| crystal | symmetry | case | method | atomic volume [Å³ per atom] |
|---|---|---|---|---|
| PbSnSSe | Pmm2 | - | MACE-MPA-0 (machine-learned potential) | 28.4 |
| LaYCF | P3m1, #156 | 3 + 3 superlattice | GGA-PBEsol | 17.3 |